Simulation summary

Ba₃Sb₄O (space group P2₁/c) by r2SCAN+rVV10 → mean Bader basin volume (Ba) 28.8 Å³, mean Bader basin volume (Sb) 41.2 Å³, mean Bader basin volume (O) 18.3 Å³
CuMnVS4 (space group Imma) by DFT-r2SCAN → mean Bader basin volume (Cu) 13.3 Å³, mean Bader basin volume (Mn) 9.5 Å³, mean Bader basin volume (V) 9.4 Å³, mean Bader basin volume (S) 22.0 Å³
Sr₂MgZrS₅ (space group Cmc2₁) by DFT-r2SCAN → mean Bader basin volume (Sr) 18.9 Å³, mean Bader basin volume (Mg) 6.0 Å³, mean Bader basin volume (Zr) 12.8 Å³, mean Bader basin volume (S) 31.4 Å³
Sr2Cu2O5 (space group Ima2) by DFT-r2SCAN → mean Bader basin volume (Sr) 15.9 Å³, mean Bader basin volume (Cu) 9.7 Å³, mean Bader basin volume (O) 13.2 Å³
LaMgZn₁₇ (space group R3m) by DFT-r2SCAN → mean Bader basin volume (La) 21.6 Å³, mean Bader basin volume (Mg) 7.7 Å³, mean Bader basin volume (Zn) 16.0 Å³
C26H22CuN8O12 (space group P-1) by r2SCAN+rVV10 → mean Bader basin volume (Cu) 9.8 Å³, mean Bader basin volume (C) 8.2 Å³, mean Bader basin volume (O) 17.7 Å³, mean Bader basin volume (N) 13.1 Å³, mean Bader basin volume (H) 4.7 Å³
Pd9Al2Te (space group P4/mmm) by DFT-r2SCAN → mean Bader basin volume (Pd) 16.6 Å³, mean Bader basin volume (Al) 7.5 Å³, mean Bader basin volume (Te) 18.6 Å³
Mn₃CoSi (space group P2₁3) by DFT-r2SCAN → mean Bader basin volume (Mn) 11.8 Å³, mean Bader basin volume (Co) 12.9 Å³, mean Bader basin volume (Si) 13.7 Å³
Ca₄Au₃In (space group Pmmm) by DFT-r2SCAN → mean Bader basin volume (Ca) 14.2 Å³, mean Bader basin volume (Au) 34.7 Å³, mean Bader basin volume (In) 35.9 Å³
PtN2S2 (space group C2/m) by r2SCAN+rVV10 → mean Bader basin volume (Pt) 15.8 Å³, mean Bader basin volume (N) 18.0 Å³, mean Bader basin volume (S) 23.4 Å³
ZrCrZn₁₁ (space group C2/m) by DFT-r2SCAN → mean Bader basin volume (Zr) 16.7 Å³, mean Bader basin volume (Cr) 12.6 Å³, mean Bader basin volume (Zn) 14.8 Å³
CoPdAl₂ (space group P4/mmm) by DFT-r2SCAN → mean Bader basin volume (Co) 18.6 Å³, mean Bader basin volume (Pd) 20.9 Å³, mean Bader basin volume (Al) 5.9 Å³
AgAuZn2 (space group P4/mmm) by DFT-r2SCAN → mean Bader basin volume (Ag) 17.2 Å³, mean Bader basin volume (Au) 20.6 Å³, mean Bader basin volume (Zn) 12.2 Å³
IrPd₅ (space group Cmmm) by DFT-r2SCAN → mean Bader basin volume (Ir) 16.3 Å³, mean Bader basin volume (Pd) 14.5 Å³
VMoB₂ (space group Pmc2₁) by DFT-r2SCAN → mean Bader basin volume (V) 8.7 Å³, mean Bader basin volume (Mo) 12.9 Å³, mean Bader basin volume (B) 8.5 Å³
BaCuTaS₄ (space group P2₁/m) by r2SCAN+rVV10 → mean Bader basin volume (Ba) 27.9 Å³, mean Bader basin volume (Cu) 13.3 Å³, mean Bader basin volume (Ta) 13.9 Å³, mean Bader basin volume (S) 29.0 Å³
LaIr₂As₂ (space group P4/nmm) by DFT-r2SCAN → mean Bader basin volume (La) 20.1 Å³, mean Bader basin volume (Ir) 20.4 Å³, mean Bader basin volume (As) 16.2 Å³
Cs₃PSe₄ (space group Pnma) by r2SCAN+rVV10 → mean Bader basin volume (Cs) 39.0 Å³, mean Bader basin volume (P) 14.7 Å³, mean Bader basin volume (Se) 40.1 Å³
rubidium auride oxide (space group P6₃/mmc) by r2SCAN+rVV10 → mean Bader basin volume (Rb) 28.9 Å³, mean Bader basin volume (Au) 52.5 Å³, mean Bader basin volume (O) 18.4 Å³
Ta₄NiIr (space group I422) by DFT-r2SCAN → mean Bader basin volume (Ta) 16.1 Å³, mean Bader basin volume (Ni) 13.9 Å³, mean Bader basin volume (Ir) 20.3 Å³
PrDyYb₂S₆ (space group P2₁/m) by r2SCAN+rVV10 → mean Bader basin volume (Pr) 19.1 Å³, mean Bader basin volume (Dy) 15.6 Å³, mean Bader basin volume (Yb) 14.4 Å³, mean Bader basin volume (S) 27.8 Å³
Ca3TaAs3O (space group Pnma) by DFT-r2SCAN → mean Bader basin volume (Ca) 14.3 Å³, mean Bader basin volume (Ta) 16.7 Å³, mean Bader basin volume (As) 39.6 Å³, mean Bader basin volume (O) 17.1 Å³
MnAu2Zn8 (space group Immm) by DFT-r2SCAN → mean Bader basin volume (Mn) 12.8 Å³, mean Bader basin volume (Au) 21.6 Å³, mean Bader basin volume (Zn) 13.8 Å³
La₂Sc₂Ge₂O (space group I4/mmm) by DFT-r2SCAN → mean Bader basin volume (La) 25.9 Å³, mean Bader basin volume (Sc) 11.2 Å³, mean Bader basin volume (Ge) 33.3 Å³, mean Bader basin volume (O) 12.7 Å³
LiAgTcF₆ (space group P3̄1c) by DFT-r2SCAN → mean Bader basin volume (Li) 3.0 Å³, mean Bader basin volume (Ag) 20.1 Å³, mean Bader basin volume (Tc) 10.6 Å³, mean Bader basin volume (F) 14.9 Å³
K₂CaCl₆ (space group C2/m) by r2SCAN+rVV10 → mean Bader basin volume (K) 21.6 Å³, mean Bader basin volume (Ca) 13.7 Å³, mean Bader basin volume (Cl) 33.1 Å³
Co2AsTe2 (space group P63/mmc) by r2SCAN+rVV10 → mean Bader basin volume (Co) 11.3 Å³, mean Bader basin volume (As) 17.1 Å³, mean Bader basin volume (Te) 27.5 Å³
RuCuZn₄ (space group Cmmm) by DFT-r2SCAN → mean Bader basin volume (Ru) 18.9 Å³, mean Bader basin volume (Cu) 13.6 Å³, mean Bader basin volume (Zn) 16.1 Å³
Cs₃OsN₃ (space group P6₃/m) by r2SCAN+rVV10 → mean Bader basin volume (Cs) 36.9 Å³, mean Bader basin volume (Os) 22.6 Å³, mean Bader basin volume (N) 20.2 Å³
Sr₃Cu₂Zn₄ (space group C2/m) by DFT-r2SCAN → mean Bader basin volume (Sr) 21.2 Å³, mean Bader basin volume (Cu) 23.6 Å³, mean Bader basin volume (Zn) 25.6 Å³
Mg₃Sc₄Se₈ (space group C2/m) by DFT-r2SCAN → mean Bader basin volume (Mg) 6.0 Å³, mean Bader basin volume (Sc) 11.2 Å³, mean Bader basin volume (Se) 32.7 Å³
BaAg₂SiTe₂Se₂ (space group C2) by r2SCAN+rVV10 → mean Bader basin volume (Ag) 22.9 Å³, mean Bader basin volume (Ba) 28.1 Å³, mean Bader basin volume (Si) 11.5 Å³, mean Bader basin volume (Te) 38.5 Å³, mean Bader basin volume (Se) 32.7 Å³